Relaxed structures from a DFT study of a free-standing (010) film of 6 cation layers cut from antipolar orthorhombic (Pbca) ZrO2; indexed on a 10.1 × 5.3 × 5.1 Å cell, with 2 × (O replaced by NH) on each face per 51 Å² cell

They can include metastable forms, forms that only their symmetry keeps from distorting, and reference structures, such as a clean host or a free molecule. Many lattices were held, and may come from another functional. Learned potentials proposed many of the starting structures, and made any amorphous part.

A film (4 H, 4 N, 44 O and 24 Zr atoms), relaxed in r2SCAN+rVV10:
76
Lattice="5.0853 0 0 0 10.0684 0 0 0 31.4" pbc="T T F"
H 0.069 9.805 7.004
H 4.199 0.904 7.673
N 4.884 0.171 7.881
O 2.558 2.217 8.145
O 2.408 4.996 8.098
O 0.214 7.493 8.147
Zr 1.326 1.179 9.233
Zr 1.273 6.194 9.161
Zr 3.31 3.684 9.31
Zr 4.235 8.672 9.379
O 4.783 2.295 9.865
O 2.898 7.244 9.853
O 4.903 4.972 10.172
N 2.641 9.964 10.256
O 0.123 10.001 10.603
O 2.351 4.984 10.689
O 2.211 2.495 10.797
O 0.328 7.481 10.86
Zr 3.83 1.196 11.489
Zr 3.777 6.236 11.556
Zr 1.405 9.016 11.895
Zr 1.177 3.924 12.004
O 4.43 3.022 12.439
O 3.177 7.985 12.448
O 0.057 0.305 13.025
O 2.599 0.325 13.105
O 2.524 5.31 13.1
O 5.076 5.383 13.068
O 1.886 2.943 13.662
O 0.674 8.014 13.68
Zr 3.795 3.948 14.215
Zr 3.877 8.978 14.18
Zr 1.266 1.2 14.57
Zr 1.306 6.298 14.562
O 3.225 7.231 15.05
O 4.439 2.187 15.062
O 0.029 4.878 15.594
O 2.559 9.895 15.627
O 2.571 4.878 15.806
O 0.017 9.895 15.773
O 1.897 2.186 16.338
O 0.682 7.231 16.35
Zr 3.809 1.201 16.829
Zr 3.849 6.298 16.838
Zr 1.253 3.948 17.185
Zr 1.335 8.977 17.22
O 4.43 2.943 17.737
O 3.218 8.013 17.72
O 0.057 0.325 18.294
O 5.067 5.31 18.3
O 2.534 5.382 18.331
O 2.601 0.304 18.375
O 1.888 3.021 18.96
O 0.636 7.985 18.952
Zr 3.72 3.923 19.397
Zr 3.949 9.015 19.505
Zr 1.236 6.236 19.844
Zr 1.289 1.195 19.911
O 2.873 7.48 20.54
O 4.756 2.495 20.602
O 4.896 4.984 20.711
O 2.668 10 20.797
N 0.1 9.963 21.144
O 2.363 4.971 21.227
O 2.242 2.295 21.534
O 0.358 7.243 21.548
Zr 1.695 8.671 22.021
Zr 0.769 3.683 22.089
Zr 3.871 1.178 22.167
Zr 3.819 6.193 22.239
O 0.018 2.216 23.254
O 4.955 4.995 23.302
O 2.76 7.493 23.253
N 2.344 0.17 23.519
H 1.659 0.903 23.727
H 2.616 9.805 24.396

A film (4 H, 4 N, 44 O and 24 Zr atoms), relaxed in r2SCAN+rVV10:
76
Lattice="5.0853 0 0 0 10.0684 0 0 0 31.3" pbc="T T F"
H 0.053 7.5 7.01
H 1.114 8.601 7.611
N 0.367 7.949 7.87
O 2.514 10.009 7.945
O 4.883 5.125 7.964
O 2.194 2.866 8.188
Zr 3.754 3.868 8.99
Zr 3.766 8.941 8.995
Zr 1.527 1.314 9.178
Zr 1.021 6.153 9.234
O 2.895 7.29 9.505
O 4.663 2.128 9.556
N 2.447 4.945 10.275
O 0.1 9.914 10.265
O 5.005 4.83 10.473
O 2.625 9.958 10.456
O 0.379 7.328 10.793
O 2.109 2.256 10.927
Zr 3.704 6.199 11.439
Zr 3.923 1.206 11.467
Zr 1.29 3.956 11.816
Zr 1.303 8.945 11.799
O 4.498 2.94 12.326
O 3.114 7.982 12.286
O 0.073 0.249 12.867
O 2.516 5.298 12.929
O 2.615 0.289 13.047
O 5.045 5.331 13.036
O 1.93 2.953 13.62
O 0.631 7.968 13.557
Zr 3.818 3.903 14.098
Zr 3.842 8.933 14.084
Zr 1.301 1.211 14.467
Zr 1.266 6.232 14.462
O 3.19 7.199 14.924
O 4.466 2.153 14.954
O 0.014 4.829 15.533
O 2.559 9.865 15.542
O 0.016 9.862 15.642
O 2.56 4.854 15.679
O 1.914 2.149 16.25
O 0.653 7.203 16.222
Zr 3.821 1.161 16.722
Zr 3.835 6.257 16.727
Zr 1.253 3.914 17.085
Zr 1.331 8.945 17.102
O 4.437 2.902 17.64
O 3.206 7.974 17.606
O 0.063 0.284 18.179
O 2.528 5.339 18.217
O 5.059 5.28 18.199
O 2.607 0.266 18.271
O 0.63 7.945 18.835
O 1.889 2.986 18.863
Zr 3.722 3.883 19.297
Zr 3.947 8.977 19.393
Zr 1.232 6.202 19.734
Zr 1.295 1.158 19.804
O 2.873 7.443 20.429
O 4.76 2.455 20.499
O 4.902 4.942 20.607
O 2.672 9.962 20.693
N 0.103 9.923 21.033
O 2.368 4.932 21.116
O 2.248 2.255 21.432
O 0.359 7.205 21.438
Zr 1.698 8.633 21.914
Zr 0.776 3.643 21.985
Zr 3.877 1.138 22.062
Zr 3.822 6.151 22.131
O 2.761 7.451 23.143
O 0.024 2.177 23.15
O 4.959 4.957 23.196
N 2.349 0.129 23.414
H 1.665 0.862 23.623
H 2.619 9.76 24.29
